Calculated properties

Hf₃Cu₄Si₄ in Immm, no. 71; DFT-r2SCAN; plasma energy ħω_p 3.67 eV; RMS Fermi velocity 4.35 ×10⁵ m/s; resistivity–mean free path product (ρλ) 17.6 ×10⁻¹⁶ Ω m²; plasma frequency along the direction where it is lowest 3.32 eV; maximum plasma energy ħω_p 4.20 eV; ρλ along the most favorable axis 13.4 ×10⁻¹⁶ Ω m²
LiLaPu2N4 in Cmcm; DFT-HSE06; computed minimum direct energy gap 0.29 eV
RbH2Cl3 in C2/c; DFT-r2SCAN; E(VB) − E(VB−1) 0.00 eV
Rb₃SrCu₂Cl₉ in P-3m1, no. 164; r2SCAN+rVV10; volume per atom 26 Å³ per atom
Sc2HfCo3 in P4/mmm; DFT-r2SCAN; logarithmic volume derivative of the magnetic moment 1.85; inverse volume compressibility 118 GPa
Ba₃SiS₅ in I4/mcm, no. 140; DFT-HSE06; computed VBM–CBM gap 3.1 eV
Cu₂ZnSiSe₂S₂ in Fmm2, no. 42; DFT-HSE06; computed VBM–CBM gap 2.0 eV
Rb₂MgPa₂Te₆ in C2/m, no. 12; r2SCAN+rVV10; modulus of the magnesium nuclear quadrupole coupling e²Qq/h 0.489 MHz; maximum magnesium nuclear quadrupole resonance (NQR) frequency 0.139 MHz